Q: What does r2SCAN on HSE06 geometries give for interstitial Fe next to interstitial H in diamond cubic Si in Fd-3m (charge +1, spin 1, about Cs symmetry, nucleus: Si with 4 Si at 2.35 to 2.38 Å and 1 Fe at 2.83 Å, 2.83 Å from the atom with the most spin, mean of 2 alike)?
A: The atomic spin population (Voronoi partitioning) is -0.010 electrons.